Calculated properties

When an O atom (bonded to 2 In and 1 Ga; 3.98 Å from the defect) at interstitial H (charge -1; as H on metal; nearest metals In at 1.7 Å, Zn at 3.0 Å, Ga at 3.2 Å, Zn at 3.4 Å and Zn at 3.5 Å) in amorphous InGaZnO4 (cooled at 270 K/ps) is calculated with r2SCAN (remark: not checked against measurements; a learned potential made the glass; usually not the lowest form at this charge; without the cell's charged background, about 0.2 eV higher per unit of positive charge; with the core hole its sign may differ), the O 1s BE shift (initial state only) vs. mean O BE of the defect-free film is 0.18 eV and the initial-state ΔBE(O 1s) vs. the same atom without the defect is 0.06 eV.